crystal & symmetry & case & functional & remark & result \\
\hline
TiV2Pd9 & P4/mmm & - & r²SCAN & - & Bader partial charge averaged over Ti sites 1.60 e; Bader partial charge averaged over V sites 1.27 e; Bader partial charge averaged over Pd sites -0.46 e \\
tetragonal PtCu$_2$ & I4$_1$/amd, no. 141 & - & r²SCAN & - & absorption cross section per unit volume of a small sphere in water from 400 to 700 nm 17 μm²/μm³; absorption cross section per unit volume of a small sphere in water from 700 to 1350 nm 3.5 μm²/μm³ \\
tetragonal Mn$_2$CoZn & P4mm, no. 99 & - & r²SCAN & - & D(E$_F$) 0.35 per eV per atom \\
tetragonal Pd$_5$AgS & P4/mmm, no. 123 & - & r²SCAN & - & D(E$_F$) 0.44 per eV per atom \\
NiRu2B2 & P4/mbm & - & r²SCAN & - & Bader partial charge averaged over Ni sites 0.09 e; Bader partial charge averaged over Ru sites 0.17 e; Bader partial charge averaged over B sites -0.21 e \\
CsLaMnTe3 & Cmcm & - & r2SCAN+rVV10 & - & unsigned on-site spin magnetic moment (Mn, w/ SOC) 4.31 Bohr magnetons \\
triclinic NpB$_{12}$H$_{12}$ & P1, no. 1 & - & r²SCAN & - & magnetic polarization J 0.25 T \\
monoclinic C$_{10}$H$_{16}$MnO$_9$S & P2$_1$, no. 4 & - & r2SCAN+rVV10 & - & electron effective mass along [100] 3.4 m_e; electron effective mass along b 4.6 m_e \\
cubic MgRuPtGa & F$\bar{4}$3m, no. 216 & Mössbauer hyperfine parameters of 99Ru & r²SCAN & - & isomeric shift of ruthenium referred to Ru metal -0.69 mm/s; eQV_zz(Ru) 0.00 mm/s \\
rhombohedral Ba$_3$Pd$_2$Ag & R$\bar{3}$c, no. 167 & - & r²SCAN & metallic, and in good metals electrons carry most of the heat & bulk-to-shear modulus ratio 2.97; longitudinal elastic wave velocity (v$_l$) 2.86 km s⁻¹; sound velocity v$_T$ (shear mode) 1.38 km s⁻¹; average speed of sound 1.55 km s⁻¹; θ$_D$ 144 K; κ$_{ph}$,min 0.30 W m⁻¹ K⁻¹ \\
rhombohedral Y$_2$GeSe & R$\bar{3}$m, no. 166 & - & r2SCAN+rVV10 & - & ε″ (interband, 0.5 eV) 14; ε″ (interband, 0.75 eV) 12; ε″ (interband, 1 eV) 13; ε″ (interband, 1.25 eV) 13; ε″ (interband, 1.5 eV) 12; ε″ (interband, 2 eV) 10 \\
rhombohedral SrMg$_2$Al$_9$ & R$\bar{3}$m, no. 166 & - & r²SCAN & - & Al 3p orbital occupancy per atom 2.4; normalized first moment of the occupied Al 3p projected density of states about E$_F$ -3.66 eV \\